Simulation summary

crystal, space group, system, functional, calculated electronic band gap [eV]
Ca2Hf2SiCl5, Immm, on the lattice of Sr2Hf2SiCl5, DFT-PBEsol, 0.00